Compound & Case & Theory & Remark & Result \\
\hline
dissociation of IrO2I⁻ into IrO2⁻ and I in the gas phase & - & ωB97M-V//ωB97X-D3(BJ) & not checked against measurements & dissociation energy (T = 0 K) 1.53 eV \\
the gas-phase reaction Hf(nPr)(NMe2)3 → HfH(NMe2)3 + propene & - & PBE0-D3(BJ) & not checked against measurements & one-step enthalpic barrier at 298 K 136.7 kJ/mol; entropy change from reactants to transition state at 298 K and 1 bar, one step -7 J/(mol K) \\
dissociative electron ionisation of an isolated PdOBr molecule giving neutral PdO, Br⁺ and 2 outgoing electrons & - & B2GP-PLYP-D3(BJ)//ωB97X-D3(BJ) & not checked against measurements & thermochemical reaction threshold ΔE(0 K) 14.25 eV \\
neutral Zn atom interacting with a neutral Nb atom in vacuum & lowest electronic state obtained, classical binary collision, repulsive part of the potential only, energy in the centre-of-mass frame & scalar-relativistic LDA & not checked against measurements & σ_m at 100 eV 4.06 Å²; σ_m at 300 eV 2.52 Å²; σ_m at 1000 eV 1.40 Å²; σ_m at 3000 eV 0.753 Å² \\